First-principles data

compound & case & functional & remark & result \\
\hline
hydroxylated anatase TiO₂(001) surface (4.7 terminal OH/nm²) & N atom (in C2H8N, which has no bond to the surface; bonded to 2 H and 2 C; donating 2 H bonds to O) of reacted HNMe2 (turned into C2H8N (with H from the slab, with no bond to the surface)), 0.78 nm⁻² coverage & r2SCAN+rVV10 & the real surface's full reconstruction is left out; other products may be lower & N-H bond length (min) 1.05 Å; longest N–H bond length 1.06 Å; N–C bond length 1.48 Å; shortest donated H···O hydrogen-bond length 1.60 Å; perpendicular height above the outermost heavy atom of the adsorbate-free substrate 1.6 Å \\
(101)-oriented α-cristobalite SiO₂ with a single-silanol surface concentration of 4.9 × 10¹⁴ cm⁻² & N atom (in H5N2Si; bonded to 2 H and N; accepting an H bond from O, donating an H bond to O) of the adsorbed product of the step O-SiH3* + N2H4 → O-SiH2(NHNH2)* + H2 (earlier: SiH3(NiPr2) binds at O-H and loses NiPr2 as HNiPr2), 0.61 nm⁻² coverage & r2SCAN+rVV10 & the product may have lower forms & N-H bond length (min) 1.01 Å; longest N–H bond length 1.02 Å; d_N-N 1.43 Å; H···acceptor distance of the hydrogen bond accepted from O 1.71 Å; H···A contact length of the donated hydrogen bond (A = O) 2.27 Å; perpendicular height above the outermost heavy atom of the adsorbate-free substrate 1.6 Å \\